short-circuited CoSi2(001)/Hf0.5Zr0.5O2(001)/CoSi2(001) capacitor with a ferroelectric Pca2_1 film and Si-terminated electrodes, 8 cation planes thick, ordered alloy, fluorite-type CoSi2 strained to fit the film, abrupt single-domain model, polarization counted from cubic fluorite, planes counted from the interface that the polarization points away from by r2SCAN+rVV10 (remark: not checked against measurements; the electrode is strained by up to 5.1%) => out-of-plane polar cation–anion displacement δ_z in cation plane 2 0.29 Å, out-of-plane polar cation–anion displacement δ_z in cation plane 3 0.29 Å, out-of-plane polar cation–anion displacement δ_z in cation plane 4 0.29 Å, out-of-plane polar cation–anion displacement δ_z in cation plane 5 0.29 Å, out-of-plane polar cation–anion displacement δ_z in cation plane 6 0.30 Å, out-of-plane polar cation–anion displacement δ_z in cation plane 7 0.28 Å
amorphous Ga2O3, Ga atom (neighbours O at 1.84, 1.90 and 1.94 Å; H at 1.69 Å; nearest metal Ga at 2.82 Å; 1.66 Å from the defect) at an O vacancy holding one H (charge 0; as H on metal; the missing O was bonded to 3 Ga; nearest metals Ga at 1.7 Å, Ga at 2.0 Å, Ga at 2.2 Å, Ga at 3.0 Å and Ga at 3.4 Å) by HSE06 on r2SCAN geometries (remark: a learned potential made the glass; this form is never the stable one in HSE06) => s-orbital spin population in the atom's PAW sphere 0.044 electrons, p-orbital spin population in the atom's PAW sphere 0.044 electrons, atomic d spin population ρ_d within the PAW radius 0.014 electrons
the gas-phase dissociation InMe2(CH2Ph)⁺ → InMe2 + CH2Ph⁺ by ωB97M-V//ωB97X-D3(BJ) (remark: not checked against measurements) => D(0 K) 2.45 eV
1L-WSSe on 1L-MoSe2 (AbA/CaC, Se-W-S bottom to top), sites lettered from the bottom, anions in capitals, strained to a common lattice by rev-vdW-DF2 with spin-orbit coupling (remark: not checked against measurements) => VBM at K relative to the vacuum level above -5.829 eV, layer 1 character of the valence-band maximum (bottom layer = 1) 0.00 %, layer 2 character of the valence-band maximum (bottom layer = 1) 100 %, conduction band minimum at 0.55 of the way along Γ–K relative to the top vacuum level -4.713 eV, projected weight of the lowest-energy conduction band state on layer 1 from the bottom 72 %, projected weight of the lowest-energy conduction band state on layer 2 from the bottom 28 %
gas-phase dissociation GeMe3(NHMe) → GeMe2(NHMe) + CH3 by B2GP-PLYP-D3(BJ)//ωB97X-D3(BJ) (remark: not checked against measurements) => dissociation energy at 0 K 3.26 eV
rhombohedral germanium telluride, Ni_i, with the pure elements as reservoirs by rev-vdW-DF2 with HSE06 band edges (remark: a lower state may be missing; not checked against measurements) => ΔH_f (E_F = E_VBM + E_g/2) 0.63 eV, favored charge state for the Fermi level at the gap center 0.00 e
slab model of the tetragonal ZrO2 (101) surface (P42/nmc, free-standing, 6 cation layers), indexed on a 3.6 × 3.6 × 5.2 Å cell, bare, doped with 1 Al for Zr and 1 interstitial H per 45 Å² cell, dopants in the second cation layer by LDA on r2SCAN+rVV10 geometries (remark: not checked against measurements) => energy of solution of aluminum from corundum and H2O, forming monoclinic ZrO2 0.809 eV per Al, doping-induced change in the vacuum level difference (dopant-side surface minus opposite surface) -0.25 eV
polar orthorhombic (Pca21) ZrO2 with Si on 6.25% of the cation sites, stress-free, one quasi-random Zr30Si2O64 cell, single domain, axis 1 the long one and 3 along the polarization as counted from fluorite by DFT-PBEsol (remark: not checked against measurements; uncertain, as one strain is very soft) => piezoelectric charge constant d33 -2.6 pm/V, piezoelectric charge constant d31 -4.1 pm/V, piezoelectric charge constant d32 -2.4 pm/V, piezoelectric charge constant d15 -9.4 pm/V, piezoelectric charge constant d24 12.2 pm/V